DFT results

r2SCAN run on K3VO(CO3)(O2)2 (Cm) (remark: signs depend on the cell's orientation) finished: r33 = -1.52 pm/V, r53 = -1.13 pm/V, r62 = 0.99 pm/V, r21 = 0.42 pm/V
r²SCAN and r²SCAN+rVV10 run on GaPSe3S (P1) (remark: signs depend on the cell's orientation) finished: r52 = -5.35 pm/V, r41 = -5.13 pm/V, r63 = -4.40 pm/V, r51 = 2.59 pm/V, r13 = 2.26 pm/V, r23 = -2.07 pm/V
r2SCAN run on K5ThF9 (Cmc2_1) (remark: signs depend on the cell's orientation) finished: r33 = -0.49 pm/V, r13 = 0.45 pm/V, r42 = 0.19 pm/V, r23 = 0.05 pm/V, r51 = 0.01 pm/V
r2SCAN run on AgTaP2O6(P2O7) (P2_12_12_1) (remark: signs depend on the cell's orientation) finished: r52 = 1.21 pm/V, r63 = -1.03 pm/V, r41 = 0.48 pm/V